* H3PO4-assisted hydrolysis of the Si–O bond in the SiO2 cluster model SiF3-OSiH3 in aqueous solution, 3 additional explicit H₂O, etchant at 1 mol L⁻¹, associative reaction path: ωB97M-V/C-PCM//B3LYP-D4 (remark: this method missed its lab check) Gibbs energy barrier at 25 °C (largest rise from the reactants or any minimum reached first) 52.2 kJ/mol, log10 of the Eyring rate per bond in s⁻¹ (25 °C, 1 mol/L of etchant) 3.6
* rupture of the Si–Cl bond in SiCl3-Cl by hydrolysis in aqueous medium with HF as promoter, 3 additional explicit H₂O, etchant at 1 mol L⁻¹, associative reaction path: ωB97M-V/SMD//B3LYP-D4 (remark: this method missed its lab check) Gibbs energy barrier at 25 °C (largest rise from the reactants or any minimum reached first) 57.5 kJ/mol, log10 of the Eyring rate per bond in s⁻¹ (25 °C, 1 mol/L of etchant) 2.7
* nucleophilic cleavage by F⁻ of the Si–N bond in the SiF3-NHSiH3 cluster model of Si3N4 in aqueous media, 1 further explicit water, etchant at 1 mol/L, associative path: LC-ωPBE-D3(BJ)/SMD//B3LYP-D4 (remark: this method missed its lab check; another path, with a much lower barrier, may be taken instead; with so few waters the separated reactants lie too high, so the etchant seems too reactive; ωB97M-V's Si-N barriers are far below those from measured etch rates) Gibbs energy barrier at 25 °C (largest rise from the reactants or any minimum reached first) 67.2 kJ/mol, log10 of the Eyring rate per bond in s⁻¹ (25 °C, 1 mol/L of etchant) 1.0
* Si–C bond cleavage in the SiC or SiCO cluster model Si(CH2SiH3)2F-CH2SiH3 by HF2⁻ in aqueous solution, 3 additional explicit water molecules, 1 M etchant, associative pathway, not the lowest path found: ωB97M-V/SMD//B3LYP-D4 (remark: this method missed its lab check) Gibbs energy barrier at 25 °C (largest rise from the reactants or any minimum reached first) 154.1 kJ/mol